DFT results

formula & system & theory & remark & result \\
\hline
clean C54-TiSi$_2$(001) & C atom (bonded to 2 C and 2 Co) of intact adsorbed dicobalt hexacarbonyl tert-butylacetylene, areal coverage of 0.64 per square nanometer & RPBE ΔSCF on r2SCAN+rVV10 geometries & its lab check passed, but had no case like this; the thin slab distorts; the surface is metastable, as it has a lower form; partly dissociated, with a bond stretched by over 18% & core-level C 1s binding energy (from the Fermi level, calibrated to one measured line) 283.65 eV \\
hydroxylated monoclinic ZrO$_2$ ($\bar{1}$11) facet with 4.5 μ-OH groups per nm² & C atom (bonded to 3 H and C) of intact adsorbed Si(nPr)Cl3, areal coverage of 0.75 per square nanometer & r2SCAN ΔSCF on r2SCAN+rVV10 geometries & its lab check passed, but had no case like this; partly dissociated, with a bond stretched by over 18%; at best metastable, as a reacted form is lower; a bond of the surface opens & core-level C 1s binding energy (from the vacuum level of the adsorbate-free surface, calibrated to one measured line) 289.28 eV \\
hydroxylated wurtzite ZnO(0001), with 5.6 bridging OH per nm² & C atom (in C7H19N2Sn; bonded to 3 H and C; one of 2 alike) of the adsorbed product of the step O-H* + Sn(iPr)(NMe2)3 → O-Sn(iPr)(NMe2)2* + HNMe2, coverage 0.92 per nm² & r2SCAN ΔSCF on r2SCAN+rVV10 geometries & its lab check passed, but had no case like this; the slab has an unscreened polarization field; the slab's own field lowers the top's lines by roughly 0.2 eV against the substrate's; the product may have lower forms & core-level C 1s binding energy (from the vacuum level of the adsorbate-free surface, calibrated to one measured line) 288.90 eV \\
bare, unpassivated (10$\bar{1}$0) AlN & C atom (in C2H6N; bonded to 3 H and N; C-N 1.45 Å) of reacted ZrCp(NMe2)3 (split into C9H17N2Zr (on Al and N) and C2H6N (on Al)), areal coverage of 0.59 per square nanometer & r2SCAN ΔSCF on r2SCAN+rVV10 geometries & its lab check passed, but had no case like this; other products may be lower & core-level C 1s binding energy (from the vacuum level of the adsorbate-free surface, calibrated to one measured line) 289.98 eV \\
amorphous Al$_2$O$_3$ bearing 7.2 OH groups per square nanometer & C atom (bonded to 3 H and N; one of 4 alike) of intact adsorbed Mo(NtBu)2(NMe2)2, areal coverage of 0.45 per square nanometer & PBEsol ΔSCF on r2SCAN+rVV10 geometries & its lab check passed, but had no case like this; one small patch, and a learned potential made the glass; the surface is metastable, as it has a lower form; at best metastable, as a reacted form is lower; a bond of the surface opens & core-level C 1s binding energy (from the vacuum level of the adsorbate-free surface, calibrated to one measured line) 290.59 eV \\
clean (111) surface of platinum & C atom (in C2H6Ga; bonded to 3 H and Ga; one of 2 alike) of the adsorbed product of the step GaMe3 → GaMe2* + Me*, areal coverage of 0.94 per square nanometer & r2SCAN ΔSCF on r2SCAN+rVV10 geometries & its lab check passed, but had no case like this; the program warned about the relaxation's electronic state; the product may have lower forms & core-level C 1s binding energy (from the Fermi level, calibrated to one measured line) 282.51 eV \\
zinc-blende ZnS(110), with one H2S for each top Zn, a third of them split into SH and H & C atom (in C2H6S; bonded to 2 H, C and S) of reacted EtSH (bonded to the surface, from which H2S came loose), coverage 0.82 per nm² & r2SCAN ΔSCF on r2SCAN+rVV10 geometries & its lab check passed, but had no case like this; the surface is metastable, as it has a lower form; other products may be lower & core-level C 1s binding energy (from the vacuum level of the adsorbate-free surface, calibrated to one measured line) 290.42 eV \\
clean (111) surface of copper & C atom (in a molecule with no bond to the surface; bonded to 3 H and C) of intact adsorbed Si(nPr)Cl3, areal coverage of 1.14 per square nanometer & RPBE ΔSCF on r2SCAN+rVV10 geometries & its lab check passed, but had no case like this; at best metastable, as a reacted form is lower & core-level C 1s binding energy (from the Fermi level, calibrated to one measured line) 284.56 eV \\
Si(100)-(2×1):H with H–Si–Si–H dimers & C atom (in C5HCuF6O2; bonded to 3 F and C; one of 2 alike) of the adsorbed product of the step Si-H* + Cu(hfac)2 → Si-Cu(hfac)* + Hhfac, areal coverage of 0.85 per square nanometer & HSE06 ΔSCF on r2SCAN+rVV10 geometries & its lab check passed, but had no case like this; the product may have lower forms & core-level C 1s binding energy (from the vacuum level of the adsorbate-free surface, calibrated to one measured line) 297.02 eV \\
bare Ge(100) in the p(2×2) buckled-dimer reconstruction & C atom (bonded to H, C and N; C-C 1.36 Å, C-N 1.38 Å) of intact adsorbed pyrrole, areal coverage of 0.78 per square nanometer & PBEsol ΔSCF on r2SCAN+rVV10 geometries & less sure, as electrons probably drifted into a level that the hole pulls down & core-level C 1s binding energy (from the vacuum level of the adsorbate-free surface, calibrated to one measured line) 290.35 eV \\
TiO$_2$(101) (anatase, clean surface) & C atom (bonded to H and 2 C; one of 5 alike) of intact adsorbed aniline, areal coverage of 0.86 per square nanometer & PBEsol ΔSCF on r2SCAN+rVV10 geometries & - & core-level C 1s binding energy (from the vacuum level of the adsorbate-free surface, calibrated to one measured line) 290.04 eV \\
clean (111) surface of iridium & C atom (in C7H9; bonded to 3 C, and to Ir of the surface) of the adsorbed product of the step Ru(EtCp)2 → Ru(EtCp)* + EtCp*, areal coverage of 0.98 per square nanometer & r2SCAN ΔSCF on r2SCAN+rVV10 geometries & its lab check passed, but had no case like this; the product may have lower forms & core-level C 1s binding energy (from the Fermi level, calibrated to one measured line) 284.34 eV \\